DFT results

Within transition-state theory on optB88-vdW//r²SCAN+rVV10, RuO4 adsorbed on a full inhibitor layer of pivalic acid (bound by tBuCOOH + OH* → C5H9O2* + H2O; 2.8 per nm²) on OH-terminated amorphous SiO₂ (4.1 OH nm⁻²) (surface cell area 1.45 nm², p = 10 Pa) (remark: not checked against measurements; one patch of a glass that a learned potential made; the slab has a lower form; with estimated vibrations) is found to have a log10 of the equilibrium fractional coverage by the intact molecule, ignoring reactions (250 °C) of -5.7.
(1,3-cyclohexadiene)(p-cymene)ruthenium adsorbed on a-Si₃N₄ surface bearing 4.3 NH₂ groups and 4.3 NH groups per nm² (surface cell area 1.16 nm², p = 10 Pa) was studied in transition-state theory on HSE06-D3(BJ)//r²SCAN+rVV10 (remark: not checked against measurements; one patch of a glass that a learned potential made; the slab has a lower form), where its log10 of the equilibrium fractional coverage by the intact molecule, ignoring reactions (250 °C) equals -4.1.
Within transition-state theory on r²SCAN+rVV10, MoCl5 adsorbed on a full inhibitor layer of methanesulfonic acid (bound by MeSO3H → CH3SO3* + ½ H2; 6.1 per nm²), less one molecule per cell, on bare W(110) surface (surface cell area 1.48 nm², p = 10 Pa) (remark: not checked against measurements; with estimated vibrations) is found to have a log10 of the equilibrium fractional coverage by the intact molecule, ignoring reactions (400 °C) of 0.0.
Within transition-state theory on rev-vdW-DF2//r²SCAN+rVV10, methoxo(methyl)bis(methylcyclopentadienyl)hafnium adsorbed on a full inhibitor layer of butanal (bound by butanal → C4H7O* + ½ H2; 3.8 per nm²) on bare Ru(0001) surface (surface cell area 1.57 nm², p = 10 Pa) (remark: not checked against measurements; with estimated vibrations) is found to have a log10 of the equilibrium fractional coverage by the intact molecule, ignoring reactions (250 °C) of -9.0.
(cyclopentadienyl)tris(dimethylamido)hafnium adsorbed on OH-terminated amorphous TiO₂ (4.1 OH nm⁻²) (surface cell area 1.46 nm², p = 10 Pa) was studied in transition-state theory on HSE06-D3(BJ)//r²SCAN+rVV10 (remark: not checked against measurements; one patch of a glass that a learned potential made; the adsorbed molecule has a nearly broken bond), where its log10 of the equilibrium fractional coverage by the intact molecule, ignoring reactions (250 °C) equals -0.6.
Bis(ethylcyclopentadienyl)ruthenium adsorbed on a full inhibitor layer of trimethoxy(propyl)silane (bound by Si(nPr)(OMe)3 → SiC5H13O2* + CH2O* + ½ H2; 2.0 per nm²), less one molecule per cell, on bare Mo(110) (1.54 nm² cell, gas at 10 Pa) was studied in transition-state theory on optB88-vdW//r²SCAN+rVV10 (remark: not checked against measurements; with estimated vibrations), where its log10 of the equilibrium fractional coverage by the intact molecule, ignoring reactions (250 °C) equals 0.0.
HfCl4 adsorbed on a full inhibitor layer of (dimethylamino)trimethylsilane (bound by SiMe3(NMe2) + H* → SiC3H9* + C2H7N; 2.5 per nm²), less one molecule per cell, on amorphous HfO2 with 6.7 OH per nm² (1.19 nm² cell, gas at 10 Pa) was studied in transition-state theory on rev-vdW-DF2//r²SCAN+rVV10 (remark: not checked against measurements; one patch of a glass that a learned potential made; with estimated vibrations), where its log10 of the equilibrium fractional coverage by the intact molecule, ignoring reactions (250 °C) equals 0.0.
Within transition-state theory on HSE06-D3(BJ)//r²SCAN+rVV10, MoCl5 adsorbed on a full inhibitor layer of pivalic acid (bound by tBuCOOH + OH* → C5H9O2* + H2O; 3.6 per nm²) on OH-terminated amorphous Al₂O₃ (7.2 OH nm⁻²) (surface cell area 1.11 nm², p = 10 Pa) (remark: not checked against measurements; one patch of a glass that a learned potential made; the slab has a lower form; with estimated vibrations) is found to have a log10 of the equilibrium fractional coverage by the intact molecule, ignoring reactions (400 °C) of -9.7.
Bis(cyclopentadienyl)ruthenium adsorbed on a full inhibitor layer of aniline (bound by aniline → C6H6N* + ½ H2; 4.5 per nm²), less one molecule per cell, on bare TiN(100) slab (surface cell area 1.78 nm², p = 10 Pa) was studied in transition-state theory on rev-vdW-DF2//r²SCAN+rVV10 (remark: not checked against measurements; with estimated vibrations), where its log10 of the equilibrium fractional coverage by the intact molecule, ignoring reactions (250 °C) equals -2.2.
Within transition-state theory on r²SCAN+rVV10, (cyclopentadienyl)tris(dimethylamido)hafnium adsorbed on a full inhibitor layer of ethanethiol (bound by EtSH → C2H5S* + ½ H2; 6.1 per nm²), less one molecule per cell, on bare Cu(111) surface (surface cell area 1.48 nm², p = 10 Pa) (remark: not checked against measurements; with estimated vibrations) is found to have a log10 of the equilibrium fractional coverage by the intact molecule, ignoring reactions (250 °C) of -8.6.